HSE06-D3(BJ)//r2SCAN+rVV10 run on bulk HfF4 in C2/c, etch reaction HfF4(s) + HI(g) → HfF3I(g) + HF(g) (remark: only r2SCAN+rVV10 has a lab check's verdict) finished: ΔE_rxn per atom removed (overall reaction) = 2.60 eV
rev-vdW-DF2//r2SCAN+rVV10 run on YF3(010) facet, reaction Y* + 3 F* + 3 CH4(g) → Y vacancy + Y(CH3)3(g) + 3 HF(g) at a top Y atom (originally bonded to 8 F), A = 1.66 nm² per surface cell (remark: r2SCAN+rVV10 missed its lab check on which materials etch) finished: ΔE_rxn per atom removed (overall reaction) = 13.72 eV
r2SCAN+rVV10 run on HfF4(100) facet, reaction Hf* + 4 F* + 4 Al(CH3)3(g) → Hf vacancy + Hf(CH3)4(g) + 4 AlF(CH3)2(g) at a top Hf atom (originally bonded to 6 F), A = 1.52 nm² per surface cell (remark: this method missed its lab check on which materials etch) finished: ΔE_rxn per atom removed (overall reaction) = 4.82 eV
ωB97M-V//r2SCAN+rVV10 run on amorphous AlF3, reaction Al* + 3 F* + SiCl4(g) → Al vacancy + AlF2Cl(g) + SiFCl3(g) at a top Al atom (originally bonded to 5 F), 1.39 nm² cell (remark: r2SCAN+rVV10 missed its lab check on which materials etch; one site of one small amorphous model) finished: ΔE_rxn per atom removed (overall reaction) = 3.89 eV
HSE06-D3(BJ)//r2SCAN+rVV10 run on α-Al2O3 (0001), clean surface, reaction Al* + 3 HCOOH(g) → Al vacancy holding 3 H + Al(HCOO)3(g) at a top Al atom (originally bonded to 3 O), A = 1.37 nm² per surface cell (remark: r2SCAN+rVV10 missed its lab check on which materials etch) finished: ΔE_rxn per atom removed (overall reaction) = -1.80 eV
RPBE//r2SCAN+rVV10 run on periodic bulk crystal of ZrF4 in C2/c, etch reaction ZrF4(s) + THF(g) → ZrF4(THF)(g) (remark: only r2SCAN+rVV10 has a lab check's verdict) finished: ΔE_rxn per atom removed (overall reaction) = -0.11 eV
HSE06-D3(BJ)//r2SCAN+rVV10 run on non-crystalline HfO2 with 6.7 F atoms per square nanometre, reaction Hf* + 4 F* + 4 Zn(C2H5)2(g) → Hf vacancy + Hf(C2H5)4(g) + 4 ZnF(C2H5)(g) at a top Hf atom (originally bonded to 5 F and 1 O), A = 1.19 nm² per surface cell (remark: r2SCAN+rVV10 missed its lab check on which materials etch; one patch of a glass that a learned potential made; the surface is metastable, as it has a lower form) finished: ΔE_rxn per atom removed (overall reaction) = 8.79 eV
RPBE//r2SCAN+rVV10 run on fluorinated wz-ZnO(10-10), 11.9 F nm⁻², reaction Zn* + 2 F* + 2 PMe3(g) → Zn vacancy + ZnF2(PMe3)2(g) at a top Zn atom (originally bonded to 4 F and 1 O), A = 1.34 nm² per surface cell (remark: not checked against measurements; the surface is metastable, as it has a lower form) finished: ΔE_rxn per atom removed (overall reaction) = 0.21 eV
ωB97M-V//r2SCAN+rVV10 run on clean In2O3(111) surface of the bixbyite phase, reaction In* + 3 HCl(g) + en(g) → In vacancy holding 3 H + InCl3(en)(g) (en = ethylenediamine) at a top In atom (originally bonded to 5 O), A = 1.78 nm² per surface cell (remark: not checked against measurements; the last uptake includes an O atom's return to its site) finished: ΔE_rxn per atom removed (overall reaction) = -3.19 eV
RPBE//r2SCAN+rVV10 run on clean rutile SnO2(110) surface, reaction Sn* + 4 CH3COOH(g) → Sn vacancy holding 4 H + Sn(CH3COO)4(g) at a top Sn atom (originally bonded to 5 O), A = 1.29 nm² per surface cell (remark: r2SCAN+rVV10 missed its lab check on which materials etch; sensitive to the slab's thickness) finished: ΔE_rxn per atom removed (overall reaction) = -1.30 eV
ωB97M-V//r2SCAN+rVV10 run on bulk CoCl2 in R-3m, etch reaction CoCl2(s) + HBr(g) → CoClBr(g) + HCl(g) (remark: only r2SCAN+rVV10 has a lab check's verdict) finished: ΔE_rxn per atom removed (overall reaction) = 2.25 eV
RPBE//r2SCAN+rVV10 run on SnF4(001), reaction Sn* + 4 F* + SiH4(g) → Sn vacancy + SnHF3(g) + SiH3F(g) at a top Sn atom (originally bonded to 6 F), 1.65 nm² cell (remark: r2SCAN+rVV10 missed its lab check on which materials etch) finished: ΔE_rxn per atom removed (overall reaction) = 0.54 eV